Computed values

vapor-phase conversion of Ta(CH3O)5 and AlCl3 into Ta(CH3O)4Cl and Al(CH3O)Cl2 by exchange of ligands
functional: ωB97X-D3(BJ)
Ta-O distance (reacting bond in the first reactant): 1.92 Å
Ta-O Mayer bond order (reacting bond in the first reactant): 1.05
Hirshfeld charge on the Ta in the first reactant: 0.87 e
Al-Cl distance (reacting bond in the second reactant): 2.07 Å
Al-Cl Mayer bond order (reacting bond in the second reactant): 1.27
Hirshfeld charge on the Al in the second reactant: 0.54 e

encounter complex in the gas-phase protolytic reaction of Ta(CH3O)3(OH)2 with H2O yielding Ta(CH3O)2(OH)3 and CH3OH, spin multiplicity 1
functional: ωB97X-D3(BJ)
Ta-O distance (bond that the reaction breaks): 1.92 Å
Ta-O Mayer bond order (bond that the reaction breaks): 1.09
H-O distance (bond that the reaction breaks): 0.97 Å
H-O Mayer bond order (bond that the reaction breaks): 0.96
Ta-O distance (bond that the reaction forms): 2.40 Å
Ta-O Mayer bond order (bond that the reaction forms): 0.34

reaction of Ta(OH)2F3 with H2O to form Ta(OH)3F2 and HF in the gas phase
functional: ωB97X-D3(BJ)
Ta-O distance (new bond in the first product): 1.91 Å
Ta-O Mayer bond order (new bond in the first product): 1.15
Hirshfeld charge on the Ta in the first product: 0.92 e
H-F distance (new bond in the second product): 0.93 Å
H-F Mayer bond order (new bond in the second product): 0.97